DFT results

Q: What does r2SCAN meta-GGA give for monoclinic TaNbN (space group #8) (uniaxially strained by +1.6% along [100], zero transverse strain)?
A: The DOS near E_F (about ±0.2 eV) is 0.350 states/eV per atom, the ΔE vs. the undeformed cell is 4.767 meV atom⁻¹ and the stress along the uniaxial loading direction (positive for tension) is 7.271 GPa.

Task: estimate the DFT (PBE) result for rhombohedral LuTaS2 (space group #166).
Answer: DOS near E_F (about ±0.2 eV) 0.694 states/eV per atom and average v_F 4.799 10⁵ m/s